Calculated properties

| Crystal | Case | Method | Wiberg bond index of the Sc–O bond to the leaving group | IAO charge on the central Sc atom [e] | Leaving O atom charge (IAO) [e] |
|---|---|---|---|---|---|
| Sc(OH)2(H2O)–OSc(OH)2(H2O) in aqueous solution | before the bond indicated by the dash is attacked | ωB97M-V/SMD//B3LYP-D4 | 0.47 | 1.46 | -0.84 |
| the third transition state in the aqueous cleavage of the Sc-O bond of Sc(OH)2(H2O)-OSi(OH)3 (a cluster model of a silicate of Sc) by HF with H3O⁺ | 3 further explicit waters, etchant at 1 mol/L, its parts already together, a path on which the metal first binds the new group; at this point: Sc-O breaks | ωB97M-V/SMD//B3LYP-D4 | 0.12 | 1.43 | -0.88 |